DFT results

r2SCAN gives MoN (molybdenum mononitride) [P6_3mc, hexagonal] (pressure 10 GPa, wurtzite (B4) input structure) (remark: doubtful: it includes the strain energy of another functional's geometry) an enthalpy relative to the NiAs-type phase of 352.5 meV atom⁻¹.